{"compound": "bare (001) surface of C54-TiSi2", "system": "F atom (bonded to Ti of the surface) of reacted TaF5 (split into F4Ta (on Si and Ti) and F (on Ti)), coverage 0.64 × 10¹⁴ cm⁻²", "method": "r2SCAN+rVV10", "remark": "the thin slab distorts; the surface is metastable, as it has a lower form; other products may be lower", "F(adsorbate)-Ti(surface) bond distance [Å]": 1.79, "vertical position with respect to the top non-H surface atom prior to adsorption [Å]": 1.9}